{"compound": "wurtzite AlN", "space_group": "P63mc", "system": "Ca_Al-Zn_Al pair, charge 0, spin 1, about C1 symmetry, nucleus: Al with 4 N at 1.86 to 1.90 Å, 1.9 Å from the atom with the most spin, the higher in isotropic coupling's size of 2 such", "method": "DD-PBE0 on HSE06 geometries", "remark": "the isotropic part lacks core polarization", "isotropic hyperfine parameter a for ²⁷Al [MHz]": -13.7, "axial part b of the aluminum-27 hyperfine interaction (A∥ = A_iso + 2b) [MHz]": 0.38}
{"compound": "theta-Al2O3", "space_group": "C2/m", "system": "Mg_Al-H_i pair, charge +1, spin 1/2, on the Al site with 6 O at a mean 1.93 Å, about C1 symmetry, nucleus: Al with 6 O at 1.87 to 1.98 Å, 1.98 Å from the atom with the most spin", "method": "HSE06", "remark": "HSE06, which gave the structure, may spread the hole too far; the isotropic part lacks core polarization", "isotropic hyperfine parameter a for ²⁷Al [MHz]": -15.0, "axial part b of the aluminum-27 hyperfine interaction (A∥ = A_iso + 2b) [MHz]": 1.01}